Simulation summary

## Ti5Sn3O (titanium tin oxide) [#193]
r2SCAN+rVV10 results
calculated E_gap: 0.0 eV

## Zn4B6O13 [#217]
HSE06 hybrid DFT results
calculated E_gap: 5.5 eV
lab value: band gap 5.8 eV